(10$\bar{1}$0) N$_3$Y$_2$Zr surface in No. 164, 5.8 Å thick by HSE06 => near-Fermi-level density of states (DOS, window half-width ≈ 0.2 eV) 0.266 states/eV per atom
O$_6$SbScSr$_2$ in No. 87, neutral Sr vacancy, 30-site supercell, all Δμ = 0 relative to the elemental phases by MACE-MPA-0 (machine-learned potential) => defect formation energy 8.25 eV
Cl$_5$CuLi$_4$ in No. 160, Hg-for-Li substitution (site 3 of 4), substituted fraction x = 1/16 by BEEF-vdW (remark: doubtful: the moment doesn't fit the electron count, so bands are partly filled on this k-mesh) => total magnetization of the cell 0.778 μ_B, maximum local spin moment 0.182 μ_B
D03 AlFe$_3$, Sb-for-Al substitution, substituted fraction x = 1/8 by PBEsol => substitution energy E$_{sub}$ 0.88 eV
(1 1 0) BaGaPd surface in No. 198, 9.6 Å thick by HSE12 => calculated E$_{gap}$ 0.00 eV
NiAgCu5 in I4mm, neutral Ag vacancy, 35-atom cell, from the pure elements by r²SCAN => defect formation energy 0.42 eV
(0 0 1) MoTi surface in No. 59, 8.9 Å thick by r²SCAN => work function 4.59 eV
(0 1 0) CdMgTe$_2$ surface in No. 12, 10.5 Å thick by MS-B86bl (remark: doubtful) => near-Fermi-level density of states (DOS, window half-width ≈ 0.2 eV) 0.222 states/eV per atom
AlB2-type B$_2$Y in No. 191, Se-for-B substitution, substituted fraction x = 1/36 by SevenNet-l3i5 (machine-learned potential) => substitution energy E$_{sub}$ -0.02 eV
AgBi$_2$Ni in No. 164 by PBEsol (remark: without LO-TO splitting) => highest phonon wavenumber at q = 0 (without LO–TO splitting) 177 cm^-1
CrPd$_6$Zn in No. 47, Ni-for-Pd substitution (next to 2 Cr, 8 Pd and 2 Zn), substituted fraction x = 1/24 by HSE06 (remark: doubtful) => total magnetization of the cell 4.228 μ_B
Cd$_2$MgSe$_3$ in No. 12, Ga-for-Cd substitution (site 1 of 3), substituted fraction x = 1/12 by PBEsol => calculated occupied-unoccupied gap 0.000 eV